Calculated properties

Formula; Symmetry; System; Functional; Remark; Result
NiHfS3 (nickel hafnium sulfide); #163; -; r2SCAN+rVV10; -; average volume per atom 18.6 Å3/atom
NbMoMn4AlSn; P4/mmm; -; r2SCAN+rVV10; -; magnetization M 1.36 Bohr magnetons per atom
intermetallic W3Ru3Cd; #8; -; r2SCAN meta-GGA; -; average volume per atom 15.7 Å3/atom
LiAsF6; R-3; -; r2SCAN meta-GGA; -; incompressibility 22 GPa
Li12La3As7 (lithium lanthanum arsenide); #1; (-111) facet; r2SCAN meta-GGA; -; γ_surf 0.65 J m⁻²
Bi6IrO12 (bismuth iridium oxide); #148; -; HSE06 hybrid DFT; the magnetic order is undecided; "largest atomic magnetic moment 1.14 μB; μ_0M_s 0.00 T; E(lowest non-FM order) − E(FM) -29 meV per magnetic atom"
Ba2Tc3O8 (barium technetium oxide); #65; -; HSE06 hybrid DFT; -; calculated VBM–CBM gap 2.01 eV
MoNb2Ba2KO9; #164; -; r2SCAN meta-GGA; -; incompressibility 175 GPa
ZnInHfN3; Pm; -; r2SCAN meta-GGA; -; formation energy per atom -0.75 eV atom⁻¹
HoCCl6; #2; -; r2SCAN+rVV10; -; "mass per unit volume 2.99 g/cm^3; formation energy with respect to competing phases 17 meV atom⁻¹"
PtV2Te3 (platinum vanadium telluride); #59; -; r2SCAN+rVV10; -; magnetization M 0.00 Bohr magnetons per atom
Sc4B3Bi; P-1; -; r2SCAN meta-GGA; -; "mass per unit volume 5.25 g/cm^3; formation energy with respect to competing phases 51 meV atom⁻¹; atomisation energy per atom 5.32 eV atom⁻¹; Fermi-level density of states 0.50 per eV per atom"
ScPO4; #88; -; r2SCAN meta-GGA; -; incompressibility 188 GPa
Ru5PdGa6; Immm; -; r2SCAN meta-GGA; -; "rigidity modulus 102 GPa; Young's modulus 264 GPa"
intermetallic LaHf4Mo2; #129; -; r2SCAN meta-GGA; -; average volume per atom 21.7 Å3/atom
intermetallic MnIr2Ga4; #166; -; r2SCAN meta-GGA; -; formation energy per atom -0.50 eV atom⁻¹